| Formula | System | Functional | Remark | Result |
|---|---|---|---|---|
| amorphous SiO2 with 4.1 OH per nm² | reaction O-H* + Ru(EtCp)2 → O-Ru(EtCp)* + EtCpH (Ru(EtCp)2 = bis(ethylcyclopentadienyl)ruthenium) at a full inhibitor layer of (dimethylamino)trimethylsilane (bound by SiMe3(NMe2) + H* → SiC3H9* + C2H7N; 2.8 per nm²), less one molecule per cell,, 1.45 nm² cell, gas at 10 Pa | transition-state theory on HSE06-D3(BJ)//r²SCAN+rVV10 | not checked against measurements; one patch of a glass that a learned potential made; the slab has a lower form; with estimated vibrations | log10 of the rate constant of desorption of the gaseous product in s⁻¹ (250 °C) 10.9 |
| OH-terminated amorphous HfO₂ (6.7 OH nm⁻²) | reaction [CH3S]* + HfCl4 → Cl* + [CH3S]HfCl3 at a full inhibitor layer of methanethiol (bound by MeSH + OH* → CH3S* + H2O; 3.3 per nm²), 1.19 nm² surface unit cell | r²SCAN+rVV10 | not checked against measurements; one patch of a glass that a learned potential made | reaction energy (from the separated reactants to the separated products) 0.05 eV |
| bare TiN(100) | reaction [C6H13S]* + Mo(CO)6 → [C6H13S]Mo(CO)5* + CO at a full inhibitor layer of hexanethiol (bound by HexSH → C6H13S* + ½ H2; 5.6 per nm²), less one molecule per cell,, 1.78 nm² cell | optB88-vdW//r²SCAN+rVV10 | not checked against measurements; other bonds change too | reaction energy (from the separated reactants to the adsorbed products) 1.97 eV; reaction energy (from the separated reactants to the separated products) 1.60 eV |
| bare W(110) surface | reaction Ru(tmm)(CO)3 → Ru(tmm)(CO)3* (between the inhibitors; Ru(tmm)(CO)3 = tricarbonyl(trimethylenemethane)ruthenium) at a full inhibitor layer of butanal (bound by butanal → C4H7O* + ½ H2; 4.0 per nm²), less one molecule per cell,, 1.48 nm² supercell, gas pressure 10 Pa | transition-state theory on rev-vdW-DF2//r²SCAN+rVV10 | not checked against measurements; from a constrained structure, not a true saddle; the inhibitors move aside, over an unknown barrier; the top may be a constrained point on the way into the layer; the top may be too high; with estimated vibrations | log10 of the rate constant of the reaction from the adsorbed state in s⁻¹ (250 °C) 0.7 |